Compound	System	Functional	Remark	Result
Sc_Al–O_N pair at the 180° (21-30) domain wall in wurtzite AlN	IDB* inversion domain boundary, kinks every 2½ unit cells, wall step by motion of these kinks, defect charge +1, positions (0.333, 0.667, 0) and (0.333, 0.667, -0.5) in units of the nonpolar parent's lattice vectors, 1 defect per 82 Å² of wall	HSE06 on r²SCAN+rVV10 geometries	not checked against measurements; uncorrected for its images' field, which can attract the wall	activation energy of the single wall step that crosses the defect, taken in the easier direction 0.612 eV; energy barrier for the DW to step through the point defect, hard direction of motion 0.776 eV; ΔE_barrier for the DW to pass the defect, overall, easier direction 1.235 eV; maximum cumulative energy rise as the domain wall passes the defect, harder direction 1.400 eV
Ta-doped 180° (100) domain wall (Ta on the Hf site) in the polar orthorhombic Pca2_1 phase of Hf0.5Zr0.5O2	with the tetragonal pattern reversed and the polar layers in register, cations ordered in planes that alternate along c, charge +1, defect at (0, 0, 0) of the non-polar parent's cell, one defect per 51 Å² of wall, wall moving with oxygen crossing the cation plane	r²SCAN+rVV10	not checked against measurements; uncorrected for its images' field, which can attract the wall	activation energy of the single wall step that crosses the defect, taken in the easier direction 0.176 eV; energy barrier for the DW to step through the point defect, hard direction of motion 0.242 eV; ΔE_barrier for the DW to pass the defect, overall, easier direction 0.192 eV; maximum cumulative energy rise as the domain wall passes the defect, harder direction 0.242 eV
a vacancy of O at the 180° domain wall on (100) in polar orthorhombic (Pca21) HfO2	with the tetragonal pattern kept and the polar layers in register, charge 0, defect at (0.25, 0.25, 0.25) of the non-polar parent's cell, 4-fold O site, one defect per 51 Å² of wall, wall moving with oxygen staying in its cation tetrahedron	HSE06 on r²SCAN+rVV10 geometries	not checked against measurements; the fixed cell favours places midway through a step; depends on the cell's width	activation energy of the single wall step that crosses the defect, taken in the easier direction 0.305 eV; energy barrier for the DW to step through the point defect, hard direction of motion 0.337 eV; ΔE_barrier for the DW to pass the defect, overall, easier direction 0.383 eV; maximum cumulative energy rise as the domain wall passes the defect, harder direction 0.412 eV
Hf in place of Zr at the 180° domain wall on (100) in polar orthorhombic (Pca21) ZrO2	with the tetragonal pattern reversed and the polar layers in register, charge 0, defect at (0, 0, 0) of the non-polar parent's cell, one defect per 51 Å² of wall, wall moving with oxygen crossing the cation plane	LDA on r²SCAN+rVV10 geometries	not checked against measurements	activation energy of the single wall step that crosses the defect, taken in the easier direction 0.119 eV; energy barrier for the DW to step through the point defect, hard direction of motion 0.136 eV; ΔE_barrier for the DW to pass the defect, overall, easier direction 0.147 eV; maximum cumulative energy rise as the domain wall passes the defect, harder direction 0.149 eV; ΔE‡ for motion of the undefected domain wall, same area of wall 0.103 eV
Y-doped 180° (100) domain wall (Y on the Hf site) in the polar orthorhombic Pca2_1 phase of HfO2	with the tetragonal pattern reversed and the polar layers in register, charge -1, defect at (0, 0, 0) of the non-polar parent's cell, one defect per 51 Å² of wall, wall moving with oxygen crossing the cation plane	PBEsol on r²SCAN+rVV10 geometries	not checked against measurements; uncorrected for its images' field, which can attract the wall	activation energy of the single wall step that crosses the defect, taken in the easier direction 0.046 eV; energy barrier for the DW to step through the point defect, hard direction of motion 0.204 eV; ΔE_barrier for the DW to pass the defect, overall, easier direction 0.255 eV; maximum cumulative energy rise as the domain wall passes the defect, harder direction 0.271 eV
Sc in place of Hf at the 180° domain wall on (100) in polar orthorhombic (Pca21) HfO2	with the tetragonal pattern kept and the polar layers in register, charge -1, defect at (0, 0, 0) of the non-polar parent's cell, one defect per 51 Å² of wall, wall moving with oxygen staying in its cation tetrahedron	HSE06 on r²SCAN+rVV10 geometries	not checked against measurements; the fixed cell favours places midway through a step; depends on the cell's width; uncorrected for its images' field, which can attract the wall	activation energy of the single wall step that crosses the defect, taken in the easier direction 0.324 eV; energy barrier for the DW to step through the point defect, hard direction of motion 0.327 eV; ΔE_barrier for the DW to pass the defect, overall, easier direction 0.348 eV; maximum cumulative energy rise as the domain wall passes the defect, harder direction 0.350 eV
Hf-doped 180° (010) domain wall (Hf on the Zr site) in the polar orthorhombic Pca2_1 phase of Hf0.5Zr0.5O2	wall: locally Pbca with tetragonal pattern reversed and polar layers in register, cation order: alternating planes along c, charge: 0, defect position: (0.5, 0, 0.5) in nonpolar parent cell, wall area per defect: 53 Å², wall motion: O crosses cation plane	r²SCAN+rVV10	not checked against measurements	activation energy of the single wall step that crosses the defect, taken in the easier direction 0.789 eV; energy barrier for the DW to step through the point defect, hard direction of motion 0.796 eV; ΔE_barrier for the DW to pass the defect, overall, easier direction 0.791 eV; maximum cumulative energy rise as the domain wall passes the defect, harder direction 0.796 eV; ΔE‡ for motion of the undefected domain wall, same area of wall 0.743 eV
O replacing N at the 180° (21-30) DW in wurtzite-phase GaN	IDB* wall with one kink per 2.5 unit cells, moving by kink propagation, q = +1, wall area per defect 87 Å²	HSE06 on r²SCAN+rVV10 geometries	not checked against measurements; uncorrected for its images' field, which can attract the wall	activation energy of the single wall step that crosses the defect, taken in the easier direction 0.975 eV; energy barrier for the DW to step through the point defect, hard direction of motion 0.977 eV; ΔE_barrier for the DW to pass the defect, overall, easier direction 1.335 eV; maximum cumulative energy rise as the domain wall passes the defect, harder direction 1.372 eV